Computed values

When the reaction AlI2* + CuCl* → AlClI2* + Cu* on Al/Cu-terminated η2-CuAl(001) (axes b < c < a) is calculated with rev-vdW-DF2 (remark: this method missed its lab check), the activation barrier from the separately adsorbed reactants is 0.37 eV.
We ran RPBE//rev-vdW-DF2 on SiH4* + Cl* → SiH3* + HCl* at the Si-terminated (111) facet of CoSi2 with 9.9 Cl per nm² already preadsorbed (slab area 1.12 × 10⁻¹⁴ cm² per cell) (remark: the surface itself rearranges; the layer rearranges into a lower form than its reference; the layer has a lower arrangement that the search missed; the barrier may be too high, as the path starts above the reactants' lowest state; the layer rearranges into a higher form than its reference, and a lower one may exist; may include a further rebuilding of the surface) and found that its activation barrier from the separately adsorbed reactants is 3.36 eV.
When the reaction TiCpCl3* + H* → TiCl3* + CpH* on Si-terminated C54-TiSi2(111) precovered with 13.9 H per nm² (1.36 nm² cell) is calculated with r²SCAN+rVV10//rev-vdW-DF2 (remark: the same calculation in rev-vdW-DF2 missed its lab check on clean surfaces' barriers; the surface itself rearranges; the barrier may be too high, as the path starts above the reactants' lowest state; the layer rearranges into a higher form than its reference, and a lower one may exist; may include a further rebuilding of the surface; only an estimate, as no saddle converged; further bonds break past the saddle), the activation barrier from the separately adsorbed reactants is 4.15 eV.
When the reaction Mo(CH2CHCH2)Cp(CO)2* + O* → Mo(CH2CHCH2)Cp(CO)* + CO2* on Mo(321) is calculated with optB88-vdW//rev-vdW-DF2 (remark: the same calculation in rev-vdW-DF2 missed its lab check; an adsorbate's ring lies on the surface, and has nearly left its metal; the barrier may be too low, as DFT didn't follow the whole path), the activation barrier from the separately adsorbed reactants is 2.31 eV.
When the reaction Rh(cod)(Cp)* + H* → Rh(cod)* + CpH* on Rh(100) (cod: 1,5-cyclooctadiene) is calculated with optB88-vdW//rev-vdW-DF2 (remark: the same calculation in rev-vdW-DF2 missed its lab check; the path may rise further; only an estimate, as no saddle converged), the activation barrier from the separately adsorbed reactants is 0.16 eV.
We ran RPBE//rev-vdW-DF2 on the reaction MoH2Cp2* + H* → MoH2(Cp)* + CpH* on Mo/Si-terminated tetragonal MoSi2(110) (remark: only an estimate, as no saddle converged) and found that its activation barrier from the separately adsorbed reactants is 0.77 eV.
When the Ni(CH2CHCH2)* + H* → Ni* + CH3CHCH2* step on the Al-terminated (100) facet of NiAl is calculated with rev-vdW-DF2 (remark: this method missed its lab check; a lower minimum lies just before the saddle), the activation barrier from the separately adsorbed reactants is 1.36 eV.
When the reaction Ru(CH3)Cp(CO)2* + O* → Ru(CH3)Cp(CO)* + CO2* on Ru(0001) precovered with 10.1 O per nm² (slab area 1.59 × 10⁻¹⁴ cm² per cell) is calculated with rev-vdW-DF2 (remark: this method missed its lab check on clean surfaces' barriers; the barrier may be too high, as the path starts above the reactants' lowest state; the barrier may be too low, as DFT didn't follow the whole path; DFT didn't follow the whole path), the activation barrier from the separately adsorbed reactants is 1.76 eV.
We ran RPBE//rev-vdW-DF2 on the reaction H2O* + O* → 2 OH* on Al-terminated D023-ZrAl3(110) (remark: the barrier may be too low, as DFT didn't follow the whole path) and found that its activation barrier from the separately adsorbed reactants is 0.28 eV.
We ran r²SCAN+rVV10//rev-vdW-DF2 on reaction of adsorbed Ni(tmeda)Cl2 with adsorbed Zn to give adsorbed Ni(tmeda)Cl and adsorbed ZnCl on Ni(111) (tmeda: tetramethylethylenediamine) (remark: the same calculation in rev-vdW-DF2 missed its lab check; only an estimate, as no saddle converged) and found that its activation barrier from the separately adsorbed reactants is 0.20 eV.
We ran r²SCAN+rVV10//rev-vdW-DF2 on the reaction H2O* + O* → 2 OH* on Si-terminated Mo3Si(110) precovered with 11.8 O per nm² (slab area 1.35 × 10⁻¹⁴ cm² per cell) (remark: the same calculation in rev-vdW-DF2 missed its lab check on clean surfaces' barriers; the surface itself rearranges; an adsorbed state may be short-lived; the layer has a lower arrangement that the search missed; the layer rearranges into a higher form than its reference, and a lower one may exist; a lower minimum lies just before the saddle; the top lies below the separated reactants or products) and found that its activation barrier from the separately adsorbed reactants is -0.12 eV.
When the reaction Ti(CH3)2Cp2* + H* → Ti(CH3)2(Cp)* + CpH* on Si/Ti-terminated Ti5Si3(0001) is calculated with optB88-vdW//rev-vdW-DF2 (remark: the same calculation in rev-vdW-DF2 missed its lab check; the program warned about an electronic state; a much lower path may exist; only an estimate, as no saddle converged), the activation barrier from the separately adsorbed reactants is 1.96 eV.